Calculated properties

isotropic Eliashberg theory in r²SCAN gives L12 InZr$_3$ an isotropic Eliashberg T$_c$ of 0.4 K.
r²SCAN+U predicts that ZnCrTiP$_3$O$_{12}$ (space group R3c) (remark: the magnetic order is undecided) has a largest atomic magnetic moment of 2.38 μB, a saturation magnetisation μ_0M_s of 0.16 T and an energy of the lowest non-ferromagnetic order relative to the ferromagnetic state of 0.0 meV per magnetic atom.
DFT (r2SCAN) gives Y2Ge2O7 (space group P-1) a B$_0$ of 108 GPa.
DFT (r2SCAN) predicts that Sc$_3$LiS$_4$ (space group Cmmm) has a formation energy per atom of -2.09 eV atom⁻¹.
r²SCAN+rVV10 gives CuGeAsS (space group Pca2$_1$) a B$_0$ of 79 GPa.
hybrid DFT (HSE06) predicts that CuAu-I ordered GaInAs$_2$ (space group P-4m2) has a largest principal value of the lattice thermal conductivity tensor at 300 K (HSE06, phonon BTE) of 23.39 W/(m·K).
rev-vdW-DF2 predicts that Ba8Pt3Ag (space group R-3m) has a magnetic moment per atom of 0.00 μB/atom.
r²SCAN, with independent particles gives Al$_2$CoFe$_4$ (space group R-3m) a film k at 248 nm of 1.98 and a n$_{film}$(248 nm) of 1.71.
DFT (r2SCAN) predicts that Sr4Cd3Tl (space group I4/mmm) has a magnetic moment per atom of 0.00 μB/atom.
DFT (r2SCAN) predicts that Y$_4$O$_4$S$_3$ (space group Amm2) has a volume per atom of 16.9 Å³/atom.
DFT (r²SCAN) predicts that VO (space group Pmmn) (start: r²SCAN) has an energy gap E$_g$ of the r²SCAN calculation used as input to G₀W₀ of 1.55 eV.
r²SCAN+rVV10 gives the (010) surface of ZnHg$_2$Te$_3$ (space group Imm2) an ionization energy of 5.17 eV.
r²SCAN+U predicts that MgTi2O4 (space group Cc) has a formation energy per atom of -3.03 eV atom⁻¹.
DFT (r2SCAN) predicts that the (001) surface of Re$_2$Fe$_2$Ca$_3$O$_{12}$ (space group P1) (remark: perhaps lowered by a distortion) has a surface formation energy of 0.94 J/m2.
DFT (r2SCAN) predicts that Ca3YPd4 (space group P4/mmm) has a volume per atom of 21.6 Å³/atom.
r²SCAN, with independent particles gives Au$_6$NaCs$_8$ (space group R-3) a film k at 193 nm of 0.84, a n$_{film}$(193 nm) of 1.12 and a film thickness required to reach an optical density of 3 at 193 nm of 131 nm.
DFT (r2SCAN) predicts that the (121) surface of OsTaZr (space group Imma) has a workfunction of 3.96 eV.
rev-vdW-DF2 gives AlPrSi (space group I4$_1$md) a formation energy per atom of -0.69 eV atom⁻¹.
phonons alone in PBEsol, at 300 K predicts that Al$_3$PdNb$_2$ (space group P6$_3$/mmc) has an electron mean free path λ (300 K) of 17.7 nm.
DFT (r2SCAN) gives the (001) surface of MgSiO$_3$ (space group P-1) a surface formation energy of 0.64 J/m2.
DFT (r2SCAN) predicts that the (0001) surface of GaNbScC (space group P-6m2) has a surface formation energy of 1.63 J/m2.
DFT-PBEsol predicts that AlGaCu$_2$Te$_4$ (space group I-4) (temperature: 300) has a lattice thermal conductivity along the most conductive direction at 300 K from the Boltzmann transport equation with PBEsol of 12.21 W/(m·K), an average lattice thermal conductivity of the isotopically pure crystal at 300 K (BTE, PBEsol) of 12.41 W/(m·K), a PBEsol-BTE ratio of four-phonon to total scattering for heat-transporting modes at T = 300 K of 17.0 %, a MFP above which phonons contribute half of κ$_L$ at 300 K from the Boltzmann transport equation with PBEsol of 310.9 nm, a lattice thermal conductivity along the a axis at 300 K from the Boltzmann transport equation with the PBEsol functional of 12.21 W/(m·K) and a lattice thermal conductivity along the b axis at 300 K from the Boltzmann transport equation with PBEsol of 12.21 W/(m·K).
hybrid DFT (HSE06) predicts that podlesnoite (BaCa$_2$C$_2$O$_6$F$_2$) has a formation energy per atom of -2.75 eV atom⁻¹.
phonons alone in r²SCAN, at 300 K predicts that alpha-Nb$_2$C (space group Pnma) has an electron mean free path λ (300 K) of 12.8 nm and an electron-phonon resistivity ρ$_e$-ph at T = 300 K of 36.46 micro-ohm cm. When Nb2C (hcp, P63/mmc) is measured, the resistivity is 65 μΩ cm (298 K).
DFT (r2SCAN) gives UN2 (space group Fm-3m) a modulus of rigidity (G) of 102 GPa and a Young modulus of 272 GPa.
DFT (r2SCAN) predicts that Sr4Ir2O9 (space group P-3m1) has a modulus of rigidity (G) of 54 GPa and a Young modulus of 139 GPa.
DFT (r2SCAN) predicts that the (111) surface of Fe$_{13}$Si$_2$ (space group P-1) has a workfunction of 4.38 eV.
hybrid DFT (HSE06) gives DyScS3 (space group Pnma) (remark: 4f levels left out) a theoretical band gap of 2.73 eV.
DFT (r2SCAN) gives Fe5CoGa2 (space group Pbam) a magnetic moment per atom of 1.78 μB/atom.
DFT (r2SCAN) predicts that Cu$_6$ScSi$_2$ (space group P-3m1) has a modulus of rigidity (G) of 47 GPa and a Young modulus of 126 GPa.
DFT (r2SCAN) predicts that Sn$_2$ZnTm (space group P4/nmm) (remark: 4f moments left out) has a magnetic moment per atom of 0.00 μB/atom.
DFT (r2SCAN) gives InSnTe (space group R-3m) an electron-phonon coupling strength calculated with r2SCAN for 0.05 added electrons per atom of 0.61, a logarithmic moment ω$_{log}$ of the r2SCAN Eliashberg spectral function at a doping level of 0.05 e⁻/atom of 6.0 meV, an anisotropic T$_c$ at a doping of 0.05 electrons per atom (r2SCAN) of 1.5 K and a SC transition temperature (r2SCAN, electron-doped, 0.05 e⁻/atom) of 1.5 K.